When Ba2Sr3Ta2Nb2O15 in P3m1 is calculated with SevenNet-l3i5+D3(BJ) (machine-learned potential) (remark: doubtful: the cell and its end members may not have kept one structure), the mixing enthalpy with respect to P-3m1 Ba5Ta2Nb2O15 and P-3m1 Sr5Ta2Nb2O15 is 5.413 meV/atom.
We ran GGA-PBE on Ba3Sr2Ta2Nb2O15 in P3m1 (remark: doubtful: it includes the strain energy of another functional's geometry) and found that its mixing enthalpy with respect to P-3m1 Ba5Ta2Nb2O15 and P-3m1 Sr5Ta2Nb2O15 is 9.332 meV/atom.